Simulation summary

β-Si3N4(0001) with 6.0 OH and 6.0 NH per nm², reaction O-[C3H9Si]* + MoO2Cl2 → O-MoOCl2(O[C3H9Si])* at a full inhibitor layer of (dimethylamino)trimethylsilane (bound by SiMe3(NMe2) + H* → SiC3H9* + C2H7N; 2.0 per nm²), 1.50 nm² cell, gas at 10 Pa / transition-state theory on rev-vdW-DF2//r2SCAN+rVV10 (remark: not checked against measurements; the slab has a lower form; with estimated vibrations) / log10 of the net rate per site in s⁻¹ at 250 °C, ignoring competing reactions -20.4 / log10 of the net rate per site in s⁻¹ at 400 °C, ignoring competing reactions -15.9 / log10 of the net rate per site in s⁻¹ at 550 °C, ignoring competing reactions -13.4
amorphous SiO2 with 4.1 OH/nm², reaction O-H* + MoF6 → O-MoF5* + HF at a full inhibitor layer of acetylacetone (enol) (bound by Hacac → C5H7O2* + H*; 0.7 per nm²), 1.45 nm² cell, gas at 10 Pa / transition-state theory on HSE06-D3(BJ)//r2SCAN+rVV10 (remark: not checked against measurements; one patch of a glass that a learned potential made; the slab has a lower form; with estimated vibrations) / log10 of the net rate per site in s⁻¹ at 250 °C, ignoring competing reactions -1.2 / log10 of the net rate per site in s⁻¹ at 400 °C, ignoring competing reactions -0.7 / log10 of the net rate per site in s⁻¹ at 550 °C, ignoring competing reactions -0.4
amorphous Al2O3 with 7.2 OH per nm², reaction O-H* + MoO2Br2 → O-MoO2Br* + HBr at a full inhibitor layer of (dimethylamino)trimethylsilane (bound by SiMe3(NMe2) + H* → SiC3H9* + C2H7N; 2.7 per nm²), 1.11 nm² cell, gas at 10 Pa / transition-state theory on r2SCAN+rVV10 (remark: not checked against measurements; one patch of a glass that a learned potential made; the slab has a lower form; with estimated vibrations) / log10 of the net rate per site in s⁻¹ at 250 °C, ignoring competing reactions -2.7
clean tungsten (110) surface, reaction WOCl4 → WOCl* + Cl* + Cl* + Cl* (in which further bonds part too), 1.13 nm² cell, gas at 10 Pa / transition-state theory on r2SCAN+rVV10 (remark: this method missed its lab check on sticking probabilities; an upper limit; no saddle was found; other bonds change too; the adsorbed molecule has a nearly broken bond) / log10 of the net rate per site in s⁻¹ at 150 °C, ignoring competing reactions 4.1 / log10 of the net rate per site in s⁻¹ at 250 °C, ignoring competing reactions 4.1 / log10 of the net rate per site in s⁻¹ at 350 °C, ignoring competing reactions 4.1 / log10 of the net rate per site in s⁻¹ at 450 °C, ignoring competing reactions 4.0
amorphous WO3 with an OH density of 4.1 nm⁻², as a model of native W oxide, reaction O-H* + Ru(dmpd)2 → O-Ru(dmpd)* + Hdmpd (Ru(dmpd)2 = bis(2,4-dimethylpentadienyl)ruthenium), 1.46 nm² cell, gas at 10 Pa / transition-state theory on rev-vdW-DF2//r2SCAN+rVV10 (remark: this method missed its lab check on sticking probabilities; a lower path may exist; one patch of a glass that a learned potential made; the saddle may be that of another motion) / log10 of the net rate per site in s⁻¹ at 150 °C, ignoring competing reactions 4.2 / log10 of the net rate per site in s⁻¹ at 250 °C, ignoring competing reactions 4.1 / log10 of the net rate per site in s⁻¹ at 350 °C, ignoring competing reactions 4.0 / log10 of the net rate per site in s⁻¹ at 450 °C, ignoring competing reactions 3.8
clean (100)-oriented TiN surface, reaction [C4H4N]* + MoO2Cl2 → Cl* + [C4H4N]MoO2Cl* at a full inhibitor layer of pyrrole (bound by pyrrole → C4H4N* + ½ H2; 3.9 per nm²), 1.78 nm² cell, gas at 10 Pa / transition-state theory on r2SCAN+rVV10 (remark: not checked against measurements; its electronic state is in doubt; other bonds change too; the product can fall back, so it assumes a further step that takes 1 s; with estimated vibrations) / log10 of the net rate per site in s⁻¹ at 250 °C, ignoring competing reactions -4.6 / log10 of the net rate per site in s⁻¹ at 400 °C, ignoring competing reactions -3.6 / log10 of the net rate per site in s⁻¹ at 550 °C, ignoring competing reactions -3.7
amorphous MoO3 with an OH density of 4.1 nm⁻², as a model of native Mo oxide, reaction [C4H9O3P]H* + MoO2Cl2 → [C4H9O3P]MoO2Cl* + HCl at a full inhibitor layer of butylphosphonic acid (bound by BuPO3H2 + OH* → PC4H10O3* + H2O; 3.4 per nm²), less one molecule per cell,, 1.46 nm² cell, gas at 10 Pa / transition-state theory on ωB97M-V//r2SCAN+rVV10 (remark: not checked against measurements; a structure isn't fully relaxed; from a constrained structure, not a true saddle; one patch of a glass that a learned potential made; the reference layer relaxed to a lower form; with estimated vibrations) / log10 of the net rate per site in s⁻¹ at 250 °C, ignoring competing reactions -0.1 / log10 of the net rate per site in s⁻¹ at 400 °C, ignoring competing reactions -0.3 / log10 of the net rate per site in s⁻¹ at 550 °C, ignoring competing reactions -0.4
bare Pt(111), reaction MoCl5 → MoCl4* + Cl* at a full inhibitor layer of 3-hexyne (bound by hexyne → C6H9* + ½ H2; 3.0 per nm²), 1.67 nm² cell, gas at 10 Pa / transition-state theory on optB88-vdW//r2SCAN+rVV10 (remark: not checked against measurements; a surface atom is drawn up, over an unknown barrier; an unconfirmed saddle; each molecule is taken to wait as the bound ion; the adsorbed precursor is ionized, so this holds only at about one per cell; the product can fall back, so it assumes a further step that takes 1 s; with estimated vibrations) / log10 of the net rate per site in s⁻¹ at 250 °C, ignoring competing reactions -17.8 / log10 of the net rate per site in s⁻¹ at 400 °C, ignoring competing reactions -15.4 / log10 of the net rate per site in s⁻¹ at 550 °C, ignoring competing reactions -15.1
clean molybdenum (110) surface, reaction Mo-[C3H7Si]* + MoCl5 → Mo-MoCl4* + [C3H7Si]Cl at a full inhibitor layer of trichloro(propyl)silane (bound by Si(nPr)Cl3 → SiC3H7* + 3 Cl*; 2.0 per nm²), 1.54 nm² cell, gas at 10 Pa / transition-state theory on rev-vdW-DF2//r2SCAN+rVV10 (remark: not checked against measurements; a higher saddle may lie on the way; from a constrained structure, not a true saddle; its electronic state is in doubt; other bonds change too; the product can fall back, so it assumes a further step that takes 1 s; with estimated vibrations) / log10 of the net rate per site in s⁻¹ at 250 °C, ignoring competing reactions 1.6 / log10 of the net rate per site in s⁻¹ at 400 °C, ignoring competing reactions 2.7 / log10 of the net rate per site in s⁻¹ at 550 °C, ignoring competing reactions 2.1
bare Ru(0001), reaction Ru(cymene)(chd) → Ru(cymene)* + chd* (Ru(cymene)(chd) = (1,3-cyclohexadiene)(p-cymene)ruthenium), 1.01 nm² cell, gas at 10 Pa / transition-state theory on optB88-vdW//r2SCAN+rVV10 (remark: r2SCAN+rVV10 missed its lab check on sticking probabilities; a higher saddle may lie on the way; crowded by its periodic images; the adsorbed molecule has a nearly broken bond) / log10 of the net rate per site in s⁻¹ at 150 °C, ignoring competing reactions 4.1 / log10 of the net rate per site in s⁻¹ at 250 °C, ignoring competing reactions 4.1 / log10 of the net rate per site in s⁻¹ at 350 °C, ignoring competing reactions 4.1 / log10 of the net rate per site in s⁻¹ at 450 °C, ignoring competing reactions 4.0
amorphous HfO2 with 6.7 OH/nm², reaction C3H9OSi* + H2 → C3H10OSi + H* at a full inhibitor layer of (dimethylamino)trimethylsilane (bound by SiMe3(NMe2) + H* → SiC3H9* + C2H7N; 2.5 per nm²), 1.19 nm² cell, gas at 10 Pa / transition-state theory on r2SCAN+rVV10 (remark: this method missed its lab check on layers' densities and losses; one patch of a glass that a learned potential made) / log10 of the net rate per site in s⁻¹ at 150 °C, ignoring competing reactions -16.9 / log10 of the net rate per site in s⁻¹ at 250 °C, ignoring competing reactions -13.2 / log10 of the net rate per site in s⁻¹ at 350 °C, ignoring competing reactions -10.8 / log10 of the net rate per site in s⁻¹ at 450 °C, ignoring competing reactions -9.0
AlN(0001) with 3/4 ML NH2 and 1/4 ML NH3 on the top-layer Al atoms, reaction N-H* + Ru(cymene)(chd) → N-Ru(cymene)(chd·H)* (Ru(cymene)(chd) = (1,3-cyclohexadiene)(p-cymene)ruthenium), 1.00 nm² cell, gas at 10 Pa / transition-state theory on r2SCAN+rVV10 (remark: this method missed its lab check on sticking probabilities; a higher saddle may lie on the way; a lower path may exist; crowded by its periodic images; includes a surface proton's move; the polar slab has an unscreened field; the product can fall back, so it assumes a further step that takes 1 s) / log10 of the net rate per site in s⁻¹ at 150 °C, ignoring competing reactions -21.6 / log10 of the net rate per site in s⁻¹ at 250 °C, ignoring competing reactions -20.4 / log10 of the net rate per site in s⁻¹ at 350 °C, ignoring competing reactions -19.6 / log10 of the net rate per site in s⁻¹ at 450 °C, ignoring competing reactions -19.0